Task: estimate the LDA result for ordered In$_{0.5}$Al$_{0.5}$P (P3m1, no. 156).
Answer: hole effective mass m$_h$* harmonically averaged over directions 0.254 mₑ

Task: estimate the GLLB-SC result for ordered Ge$_{1.5}$Si$_{1.5}$N$_4$ (C2, no. 5) (uniaxial [001] strain of +2.4%) (remark: doubtful).
Answer: hole effective mass m$_h$* harmonically averaged over directions 1.451 mₑ

Task: estimate the PBE+D3(BJ) result for PNbS4 (Cm).
Answer: hole effective mass m$_h$* harmonically averaged over directions 0.656 mₑ

Task: estimate the PBEsol result for SnSi$_5$C$_6$ (P3m1, no. 156) ((10-10) plane strained biaxially by -3.6%, remaining dimensions unchanged) (remark: doubtful: the gap is so narrow that the bands may be inverted).
Answer: hole effective mass m$_h$* harmonically averaged over directions 0.627 mₑ

Task: estimate the PBEsol result for In$_2$GeHfO$_7$ (Cm, no. 8) ((001) plane strained biaxially by +3%, remaining dimensions unchanged) (remark: doubtful).
Answer: hole effective mass m$_h$* harmonically averaged over directions 2.463 mₑ and E$_{strained}$ − E$_{unstrained}$ 22.15 meV atom⁻¹

Task: estimate the PBEsol result for TlScZr2O6 (Amm2) (remark: doubtful).
Answer: hole effective mass m$_h$* harmonically averaged over directions 1.422 mₑ

Q: What does PBE+D3 give for montroydite (HgO) (Pnma) (+2.25% shear strain between [001] and [100])?
A: The hole effective mass m$_h$* harmonically averaged over directions is 1.298 mₑ, the E$_{strained}$ − E$_{unstrained}$ is 0.246 meV atom⁻¹ and the τ$_{shear}$ is 0.197 GPa.

Q: What does BLYP give for Al$_2$BN$_3$ (P6$_3$mc, no. 186)?
A: The hole effective mass m$_h$* harmonically averaged over directions is 0.738 mₑ.

Task: estimate the PBEsol result for tetragonal MoNiSr$_2$O$_6$ (uniaxial [100] strain of +2%) (remark: doubtful).
Answer: hole effective mass m$_h$* harmonically averaged over directions 0.680 mₑ

Q: What does r²SCAN give for Sn$_2$CdMgO$_6$ (R3, no. 146) (uniaxial [0001] strain of +3%)?
A: The hole effective mass m$_h$* harmonically averaged over directions is 2.182 mₑ, the E$_{strained}$ − E$_{unstrained}$ is 5.308 meV atom⁻¹ and the uniaxial normal stress (compression negative) is 4.933 GPa.

Q: What does r²SCAN give for a two-dimensional structure of SnGeHf$_2$O$_6$ (+0.5% in-plane biaxial strain)?
A: The hole effective mass m$_h$* harmonically averaged over directions is 1.423 mₑ, the E$_{strained}$ − E$_{unstrained}$ is 0.466 meV atom⁻¹ and the mean in-plane 2D stress (positive = tensile) is 0.796 N/m.

Q: What does LDA give for Cs$_2$S$_3$ (Cmc2$_1$, no. 36) (fixed Cs$_2$Se$_3$ cell)?
A: The hole effective mass m$_h$* harmonically averaged over directions is 4.680 mₑ.